Calculations on Hg substituting for Ga in Ba2RuIrGa6 (No. 225) (1 out of 24) with MS0 (remark: doubtful: it includes the strain energy of another functional's geometry) yield a substitution energy E_sub of 0.35 eV.

With DFT-r2SCAN, we obtain for Ag substituting for Ni in MgNi2Sb (No. 225) (1 out of 16) a D(E) averaged from about 0.4 eV below to about 0.4 eV above EF of 0.429 states/eV per atom.

With rev-vdW-DF2, we obtain for an atomically thin sheet of HgBr2 (No. 164) (3L) an E_vac − E_VBM of 7.07 eV.

With CAM-B3LYP, we obtain for a neutral Te vacancy (site 4 of 6) in Mo2STe3 (P3m1) (36-atom cell) a calculated HOMO-LUMO energy gap ΔEHL of 0.000 eV.

Calculations on In3Al2AsSb4 (No. 119) with DFT-PBEsol yield a frequency of the lowest Γ-point optical mode (negative values denote imaginary frequencies) of 32.22 cm⁻¹.

Calculations on the (010) surface of Y3RhNi (No. 11) (film 7.9 angstroms in thickness) with PET-OMat-S (machine-learned potential) yield a surface energy σ of 1.01 J/m2.

Calculations on the (100) surface of CrCu8 (I4/mmm) (7.6 Å film) with DFT-r2SCAN yield a work function of 4.47 eV.

Calculations on the (10-10) surface of Zr6RuIn (No. 148) (film 4.7 angstroms in thickness) with MACE-MPA-0 (machine-learned potential) yield a surface energy σ of 1.29 J/m2.

Calculations on the (100) surface of CaAu2Si2 (No. 139) (film 8.6 angstroms in thickness) with DFT-r2SCAN yield a work function of 4.21 eV.

Calculations on the (10-11) surface of LaAl2C2 (P-3m1) (8.2 Å film) with DFT-r2SCAN yield a D(E) averaged from about 0.2 eV below to about 0.2 eV above EF of 0.258 states/eV per atom.

Calculations on Nb substituting for Ag (5-fold site) in Ag6SiSO8 (No. 141) (1 out of 12) with DFT (LDA) (remark: doubtful) yield a total magnetization of the cell of 0.376 μ_B and a largest local magnetic moment (spin contribution) of 0.326 μ_B.

Calculations on a neutral native Zn interstitial in Ti3Ir2Zn3 (No. 189) (periodic cell with 24 atoms) with DFT-r2SCAN yield a largest atomic shift in the host crystal of 0.258 angstrom.

Calculations on the (11-20) surface of Ti3VC2Sb2 (No. 156) (film 8.0 angstroms in thickness) with r2SCAN+SOC yield a D(E) averaged from about 0.2 eV below to about 0.2 eV above EF of 0.477 states/eV per atom.

Calculations on Ag substituting for Pt in Sr5Pt2Sn (No. 69) (1 out of 8) with PET-OMat-S (machine-learned potential) yield a substitution energy E_sub of 1.29 eV.

With DFT-PBEsol, we obtain for B substituting for Al (site 2 of 4) in In3GaAl4P8 (No. 156) (1 out of 12) a substitution energy E_sub of 1.96 eV.

With HSE06+D3, we obtain for an atomically thin sheet of HRhS2 (No. 31) (1L) a thickness d from the bottommost to the topmost atom of 6.113 angstrom, a lattice constant a of 3.512 angstrom and a lattice constant b of 4.584 angstrom.

With DFT-PBEsol, we obtain for the (100) surface of ZrIr2In (No. 139) (film 6.4 angstroms in thickness) a work function of 4.28 eV.

Calculations on the (11-20) surface of CaVB4 (P6/mmm) (9.1 Å film) with vdW-DF-cx (remark: doubtful: it includes the strain energy of another functional's geometry) yield a surface energy σ of 2.45 J/m2.

Calculations on Sr2SnS3 (No. 15) with HSEsol yield a calculated minimum direct energy gap of 2.607 eV.

With DFT-PBEsol, we obtain for the (11-20) surface of RbTlZn2Sb2 (No. 164) (film 4.5 angstroms in thickness) an E_vac − E_VBM of 4.05 eV.

With DFT (LDA), we obtain for Cl substituting for Br (next to 3 Na and 3 Sn) in a sheet of NaSnBr3 (1 out of 12) a conduction band minimum below the vacuum level of 4.35 eV.

With r2SCAN+SOC, we obtain for a neutral Pt-on-Zn antisite (5-fold site) in Sr2Pt4Zn3Ga (P-4m2) (30-atom cell) a D(E) averaged from about 0.4 eV below to about 0.4 eV above EF of 0.328 states/eV per atom.

With DFT-PBEsol, we obtain for Al substituting for Ni in Na2NiO2 (Immm) (under -0.5% of biaxial strain in the (100) plane (on the ordered crystal's own axes), 14.3% Al) a lattice constant a of 2.863 angstrom, a lattice constant b of 4.542 angstrom, a c-axis length of 9.367 angstrom, a ⟨d⟩ from the doped site to its 4 NNs of 1.824 angstrom and a per-atom volume change ΔV/V0 of 0.867 %.

With DFT-HSE06, we obtain for the (100) surface of HfCoSi3 (No. 65) (film 7.6 angstroms in thickness) a calculated VBM–CBM gap of 0.00 eV.